{"compound": "SiHCH3 adsorbed on Si-terminated HfSi(210) (axes b < c < a)", "method": "RPBE//rev-vdW-DF2", "remark": "the same calculation in rev-vdW-DF2 missed its lab check", "ΔE_form with CH4, SiH4 and H2 gases as the energy reference [eV]": 0.08}
{"compound": "the gas-phase oxidative addition Co(CO)2(NO) + HBr → CoHBr(CO)2(NO)", "method": "ωB97X-D3(BJ)", "remark": "spin-contaminated; the path may end in a higher isomer of the product", "entropy change of the reaction at 298 K and 1 bar [J/(mol K)]": -150.8, "ΔZPE_rxn [kJ mol⁻¹]": 10.0}
{"compound": "hydroxylated m-HfO2(-111) slab with 2.3 singly coordinated and 2.3 bridge-bonded OH groups per nm² of surface", "system": "C atom (bonded to H and C, and to Hf of the surface) of intact adsorbed C2H2, coverage 0.76 per nm²", "method": "r²SCAN on r²SCAN+rVV10 geometries", "remark": "a bond of the surface opens", "Bader effective charge of carbon in the ground state [e]": -0.17, "Bader charge on C in the core-hole state, including the charge of the hole [e]": -1.31, "screening electrons gained by the adsorbate with the core hole (Bader count, which overstates charge transfer)": 0.39}
{"compound": "intermediate of the gas-phase ligand exchange Sc(Me-amd)Cp2 + AlH3 → ScHCp2 + AlH2(Me-amd)", "system": "singlet, with both the old and the new bonds; Me-amd: N,N'-dimethylacetamidinate", "method": "ωB97M-V//ωB97X-D3(BJ)", "remark": "not checked against measurements", "H − H(separated reactants) at 298 K [kJ mol⁻¹]": -152.0}
{"compound": "gaseous Cr(CO)4(CNMe)⁺", "system": "quartet, cation of: tetracarbonyl(methyl isocyanide)chromium", "method": "ωB97X-D3(BJ)", "remark": "a ground state's spin is unsure", "shortest Cr–C bond length (central atom to ligand) [Å]": 2.022, "longest Cr–C distance from the central atom to a ligand [Å]": 2.162, "minimum bond angle θ(C–Cr–C) [degrees]": 88, "maximum bond angle θ(C-Cr-C) [degrees]": 162}
{"compound": "bilayer of MoSiGeN4 (N-Ge-N-Mo-N-Si-N from the bottom) on MoSiGeN4 (N-Si-N-Mo-N-Ge-N from the bottom) in AbBcBbA AbBcBbA stacking", "system": "sites lettered from the bottom, anions in capitals", "method": "LDA", "remark": "not checked against measurements", "energy difference from the AbBcBbA BcCaCcB stacking [meV per unit cell]": 46.39, "interlayer separation measured between the facing planes of atoms [Å]": 3.538}
{"compound": "ZrSiO4", "space_group": "I4_1/amd, tetragonal", "system": "aluminum incorporated on the silicon sublattice, net spin 2 μB at charge +1 and 1 μB at charge 0", "method": "HISS", "remark": "the same atoms are lower as another defect; from an extrapolated curve; such values missed their lab check", "Franck–Condon energy E_FC in final charge state +1, from the ground-state geometry of initial charge state 0 [eV]": 1.38, "Huang–Rhys factor on the q = +1 potential energy surface, starting from the q = 0 structure": 33}
{"compound": "wurtzite AlN", "space_group": "P6_3mc, hexagonal", "system": "defect pair of scandium incorporated on the aluminum sublattice and titanium incorporated on the aluminum sublattice, charge -1, spin 1, about Cs symmetry, nucleus: Al with 4 N at 1.84 to 1.90 Å, 3.18 Å from the atom with the most spin, mean of 2 alike", "method": "PBEsol on HSE06 geometries", "remark": "the isotropic part lacks core polarization", "isotropic hyperfine parameter a for ²⁷Al [MHz]": 11.8, "²⁷Al dipolar hyperfine coupling b (A_∥ = a_iso + 2b) [MHz]": 0.72}
{"compound": "one Cl atom replacing one O atom in amorphous In-Ga oxide (In:Ga atomic ratio 3:1)", "system": "at an O site originally bonded to In at 2.15 Å, In at 2.16 Å, In at 2.17 Å, In at 2.21 Å", "method": "HISS", "remark": "a learned potential made the glass; not checked against measurements; one site in one model; includes a lasting rearrangement of the glass", "ΔE for filling V_O with ½Cl2 (q = 0 → +1, E_F = E_CBM, negative if favorable) [eV]": -2.26, "ΔE for filling V_O with ½Cl2 (q = +2 → +1, E_F = E_CBM, negative if favorable) [eV]": -2.87}
{"compound": "amorphous In-Ga-Zn oxide (In:Ga:Zn = 2:3:1)", "system": "O atom (bonded to 1 In and 2 Ga; 3.93 Å from the defect) at an O vacancy (charge +2; the missing O was bonded to 3 In; nearest metals In at 2.2 Å, In at 2.4 Å, In at 2.7 Å, Ga at 2.8 Å and Zn at 3.3 Å)", "method": "r2SCAN", "remark": "such values missed their lab check; a learned potential made the glass; the sign means little, as η is near 1", "¹⁷O quadrupole coupling C_Q (eQV_zz/h) [MHz]": -5.70, "quadrupolar asymmetry parameter η_Q": 0.98}
{"compound": "β-Si3N4(0001) with 6.0 OH and 6.0 NH per nm², after adsorbing 5.3 HCl per nm²", "system": "1.50 nm² cell", "method": "rev-vdW-DF2//r²SCAN+rVV10", "remark": "a rebuilt layer, which a real surface needn't reach; the starting surface has a lower form", "shift of the vacuum level from the unmodified surface, relative to the potential deep in the slab [eV]": 0.50}
{"compound": "WN", "space_group": "Pm-3m, cubic", "system": "Cl bound to the N vacancy", "method": "r²SCAN+rVV10 on rescaled r²SCAN geometries", "remark": "not checked against measurements; the lowest interstitial has a host atom off its site, which may take a high barrier to reach; in the undisturbed crystal it would dissolve less, bind to vacancies much more strongly and perhaps move faster", "log10 of the vacancy concentration per host atom required to trap 50% of the Cl at 100 °C": -42.0, "log10 of the vacancy concentration per host atom required to trap 50% of the Cl at 400 °C": -23.0, "log10 of the vacancy concentration per host atom required to trap 50% of the Cl at 800 °C": -14.2}